hexagonal vanadium disilicide (space group P6$_2$22), off-center N on the Si site / r2SCAN / relaxation volume (243-site supercell) 1.1 Å³ / distance from the defect atom to the nearest Si atom 1.79 Å / displacement of the N defect atom from the center of its site 1.09 Å / Bader charge of the N defect atom -1.69 e
monoclinic HZO (space group Pc), pair made of lanthanum on the hafnium site and the hydrogen interstitial, ordered alloy, lowest-energy configuration for each charge state / HSE06 (remark: not checked against measurements) / relaxation volume (charge -2, Fermi level at the valence band top) 16.1 Å³ / relaxation volume (charge -2, Fermi level at the conduction band bottom) 12.6 Å³ / slope of the formation energy with tensile biaxial strain in the (001) plane (charge -2, Fermi level at the valence band top) -209 meV/% / slope of the formation energy with tensile strain under uniaxial stress along [100] (charge -2, Fermi level at the valence band top) -30 meV/%